tin zinc oxide SnZnO2 (space group P4mm, tetragonal), under 1.5 GPa by r2SCAN+rVV10 => m_h* (harmonic average over directions) 0.865 m0
W3MoSe6Te2 (space group Pm), -2.4% biaxial strain in the (001) plane, other dimensions held by PBE (remark: doubtful) => m_h* (harmonic average over directions) 0.590 m0
yttrium scandium indium nitride YSc5In2N8 (space group R3m, rhombohedral), uniaxial strain ε = +1.5% along [11-20] by r2SCAN => m_h* (harmonic average over directions) 0.454 m0, E(ε) − E(0) 2.806 meV atom⁻¹, uniaxial stress (+ tensile, − compressive) 4.934 GPa
orthorhombic ZnSiN2 (space group Pna21), at 20 GPa by LDA => m_h* (harmonic average over directions) 1.085 m0